First-principles data

r2SCAN+U gives K4MgNp3O12 [Im-3m] a mean Bader charge (K) of 0.86 e, a mean Bader charge (Mg) of 1.78 e, a mean Bader charge (Np) of 2.83 e and a mean Bader charge (O) of -1.14 e.
r2SCAN meta-GGA gives La2Pt3AuGe4 [P-4m2] a mean Bader charge (La) of 1.65 e, a mean Bader charge (Pt) of -1.16 e, a mean Bader charge (Au) of -0.72 e and a mean Bader charge (Ge) of 0.23 e.
r2SCAN meta-GGA gives Ta2Cr3Ga [R-3m] a mean Bader charge (Ta) of 0.64 e, a mean Bader charge (Cr) of -0.18 e and a mean Bader charge (Ga) of -0.72 e.
r2SCAN meta-GGA predicts that Rb<sub>2</sub>Zn<sub>3</sub>GeP<sub>4</sub> [#21] has a mean Bader charge (Rb) of 0.80 e, a mean Bader charge (Zn) of 0.64 e, a mean Bader charge (Ge) of 0.70 e and a mean Bader charge (P) of -1.06 e.
r2SCAN+U+rVV10 gives Co<sub>2</sub>PdBr<sub>6</sub> [#15] a mean Bader charge (Co) of 1.09 e, a mean Bader charge (Pd) of 0.52 e and a mean Bader charge (Br) of -0.45 e.
r2SCAN+U predicts that CoTiTeO<sub>6</sub> [#163] has a mean Bader charge (Co) of 1.51 e, a mean Bader charge (Ti) of 2.39 e, a mean Bader charge (Te) of 3.43 e and a mean Bader charge (O) of -1.22 e.
r2SCAN meta-GGA predicts that La<sub>2</sub>Bi<sub>4</sub>O<sub>9</sub> [#165] has a mean Bader charge (La) of 2.13 e, a mean Bader charge (Bi) of 1.88 e and a mean Bader charge (O) of -1.31 e.
r2SCAN meta-GGA gives BaAgScS<sub>3</sub> [#62] a mean Bader charge (Ag) of 0.25 e, a mean Bader charge (Ba) of 1.49 e, a mean Bader charge (Sc) of 1.88 e and a mean Bader charge (S) of -1.21 e.
r2SCAN meta-GGA predicts that ZnBe2S3 [Fdd2] has a mean Bader charge (Zn) of 0.95 e, a mean Bader charge (Be) of 1.68 e and a mean Bader charge (S) of -1.43 e.
r2SCAN+rVV10 predicts that C<sub>16</sub>H<sub>15</sub>ClN<sub>2</sub>OS [#2] has a mean Bader charge (C) of 0.15 e, a mean Bader charge (H) of 0.11 e, a mean Bader charge (O) of -1.22 e, a mean Bader charge (N) of -1.32 e, a mean Bader charge (S) of -0.01 e and a mean Bader charge (Cl) of -0.25 e.
r2SCAN meta-GGA gives Ti2IrAu [P4/mmm] a mean Bader charge (Ti) of 1.41 e, a mean Bader charge (Ir) of -1.64 e and a mean Bader charge (Au) of -1.18 e.
r2SCAN meta-GGA gives Pd<sub>15</sub>Sn<sub>4</sub>Bi [#123] a mean Bader charge (Pd) of -0.28 e, a mean Bader charge (Sn) of 0.86 e and a mean Bader charge (Bi) of 0.69 e.
r2SCAN meta-GGA predicts that YAl<sub>3</sub>C<sub>3</sub> [#194] has a mean Bader charge (Y) of 1.83 e, a mean Bader charge (Al) of 2.34 e and a mean Bader charge (C) of -2.95 e.
r2SCAN+rVV10 gives C<sub>11</sub>H<sub>11</sub>F<sub>2</sub>NO<sub>3</sub> [#4] a mean Bader charge (C) of 0.42 e, a mean Bader charge (H) of 0.16 e, a mean Bader charge (O) of -1.24 e, a mean Bader charge (N) of -1.34 e and a mean Bader charge (F) of -0.67 e.
r2SCAN+rVV10 gives potassium pentasulfide (K<sub>2</sub>S<sub>5</sub>) [#19] a mean Bader charge (K) of 0.83 e and a mean Bader charge (S) of -0.33 e.
r2SCAN meta-GGA gives Zr<sub>8</sub>Zn [#139] a mean Bader charge (Zr) of 0.17 e and a mean Bader charge (Zn) of -1.28 e.
r2SCAN meta-GGA gives La<sub>5</sub>Si<sub>3</sub> [#193] a mean Bader charge (La) of 1.19 e and a mean Bader charge (Si) of -1.96 e.
r2SCAN+U gives spinel mercury chromite a mean Bader charge (Hg) of 1.03 e, a mean Bader charge (Cr) of 1.86 e and a mean Bader charge (O) of -1.19 e.
r2SCAN+rVV10 gives NaAgHgBr4 [Imma] a mean Bader charge (Na) of 0.87 e, a mean Bader charge (Ag) of 0.55 e, a mean Bader charge (Hg) of 0.72 e and a mean Bader charge (Br) of -0.53 e.
r2SCAN meta-GGA predicts that Pt<sub>5</sub>Zn<sub>6</sub> [#71] has a mean Bader charge (Pt) of -0.76 e and a mean Bader charge (Zn) of 0.63 e.
r2SCAN meta-GGA predicts that ScHfZn<sub>4</sub> [#216] has a mean Bader charge (Sc) of 1.40 e, a mean Bader charge (Hf) of 1.03 e and a mean Bader charge (Zn) of -0.61 e.
r2SCAN meta-GGA gives Pd<sub>14</sub>CuAs [#38] a mean Bader charge (Pd) of -0.04 e, a mean Bader charge (Cu) of 0.31 e and a mean Bader charge (As) of 0.24 e.
r2SCAN+U+rVV10 gives TiBrCl<sub>2</sub> [#38] a mean Bader charge (Ti) of 1.85 e, a mean Bader charge (Br) of -0.57 e and a mean Bader charge (Cl) of -0.64 e.
r2SCAN+rVV10 gives Rb3AcBi2Se6 [C2/m] a mean Bader charge (Rb) of 0.79 e, a mean Bader charge (Bi) of 1.19 e, a mean Bader charge (Ac) of 2.00 e and a mean Bader charge (Se) of -1.12 e.